DFT results

Pd₃Cu (#194) was studied in HSEsol+SOC, where its volume equals 13.8 Å³/atom.